Compound & Symmetry & System & Method & Result \\
\hline
ordered Ta$_{0.5}$Nb$_{0.5}$Ir$_3$ & Fm$\bar{3}$m, No. 225 & - & r2SCAN meta-GGA & computed band gap 0.00 eV \\
lithium bismuthate & Pccn, No. 56 & - & r²SCAN+rVV10 & net magnetic moment 0.00 μB/atom \\
Rh$_2$SbTe$_6$ & R$\bar{3}$, No. 148 & - & r2SCAN meta-GGA & net magnetic moment 0.00 μB/atom \\
Ti$_3$BO & Cmcm, No. 63 & (023) surface plane & GGA-PBEsol & surface energy 2.32 J/m2 \\
Sr$_2$BeSi$_2$O$_7$ & P$\bar{4}$2$_1$m, No. 113 & - & r2SCAN meta-GGA & volume 12.5 Å³/atom \\
FeRu2S6 & P21/c & no spin & r²SCAN+rVV10 & density 5.84 g/cm³; cohesive energy 4.75 eV/atom \\
Ca$_2$TiVO$_6$ & P2$_1$/c, No. 14 & - & r²SCAN+U & bulk modulus 186 GPa \\
Hg$_4$SiO$_4$ & I4$_1$/a, No. 88 & - & r²SCAN+rVV10 & density 9.57 g/cm³; energy above competing phases 53 meV/atom; cohesive energy 3.32 eV/atom \\